Calculated properties

## Ia-3 Y2O3(110) on Pm-3m RuAl(110)
r²SCAN+rVV10 results
remark: an idealized interface; this method failed its lab check
inverse interface capacitance (electronic response only): -0.1 m²/F
EOT increase with ions held fixed: 0.0 Å

## Sn_Si at the WSi2(110)/Si(111) interface, areal density 1.95 × 10¹⁴ cm⁻²
DFT-r2SCAN results
remark: the contact is strongly strained; an idealized interface; this method failed its lab check
relative energy when substituting for Si in the bulk-like region of Si (main interface site = 0): 0.30 eV
energy for Si-site substitution in the sixth atomic plane of Si with respect to the main interfacial site: 0.28 eV
dopant energy on the Si lattice site in the third Si atomic layer from the interface, relative to the primary interface site: 0.18 eV
solute energy relative to the main interface site (Si site, second atomic layer on the Si side): 0.00 eV
energy change on moving the impurity from the main interface site to a substitutional site in the first silicon atomic layer: 0.09 eV
E(Si site, bulk WSi2) − E(main interface site): 2.45 eV

## crystalline CrW on amorphous Al2O3
r²SCAN with HSE06 band edges results
remark: a learned potential made the glass; doubtful
p-type Schottky barrier: 4.313 eV

## CaF2(111) covered by WSe2(0001)
r²SCAN+rVV10 with HSE06 band edges results
valence band offset (film relative to the substrate): 4.50 eV
conduction band offset (film relative to the substrate): -3.58 eV

## PrBr3(10-10)/RbSmS2(10-14) interface
r²SCAN+rVV10 results
ideal work of separation: 0.33 J m-2
shortest interatomic distance across the interface: 2.86 Å
interfacial dipole shift: 1.27 eV

## a-HfO2/crystalline Nb3Cd interface, with 2 interfacial O atoms per nm²
DFT-r2SCAN results
remark: a learned potential made the glass; this method failed its lab check
effective work function (EWF): 3.682 eV

## interface of Ba0.5Sr0.5Zr0.25Hf0.75O3 with Ca0.5Pb0.5ZrO3, strained to Ba0.5Sr0.5Zr0.25Hf0.75O3 (001)
a dielectric-dependent hybrid + spin-orbit coupling results
valence band offset (first layer relative to the second layer): -1.287 eV
theoretical energy gap of the first layer: 5.857 eV
theoretical energy gap of the second layer: 4.360 eV

## CuGaTe2(110) covered by BaGeO3(001)
r²SCAN+rVV10 with HSE06 band edges results
valence band offset (film relative to the substrate): -3.26 eV
conduction band offset (film relative to the substrate): 1.05 eV